RPBE run on Al3Ti (I4/mmm), Si on Al's site, the 4d Al site, D022 structure (remark: not checked against measurements) finished: formation energy relative to that of Si's most stable site (extreme Al-rich limit, where a native defect costs no energy) = 0.06 eV, formation energy relative to that of Si's most stable site (extreme Ti-rich limit, where a native defect costs no energy) = 0.06 eV, formation energy relative to that of Si's most stable site (chemical potentials midway between their two extremes) = 0.06 eV
r2SCAN meta-GGA run on Ni2Al3 (P-3m1), Si substituting for Al, the 2d Al site (remark: not checked against measurements) finished: formation energy relative to that of Si's most stable site (extreme Ni-rich limit, where a native defect costs no energy) = 0.02 eV, formation energy relative to that of Si's most stable site (extreme Al-rich limit, where a native defect costs no energy) = 0.05 eV, formation energy relative to that of Si's most stable site (chemical potentials midway between their two extremes) = 0.02 eV